Computed values

The reaction Sc(NMe2)2* + F* → Sc vacancy + ScF(NMe2)2(g) at a top Sc atom (originally bonded to 6 F) on sixfold-coordinated site on ScF$_{3}$(100) (1.62 nm² supercell) was studied in r²SCAN+rVV10 (remark: not checked against measurements; a state may be metastable; includes a rearrangement of the surface; the vacancy's form may be peculiar to r2SCAN+rVV10), where its desorption energy of the etching product equals 4.73 eV.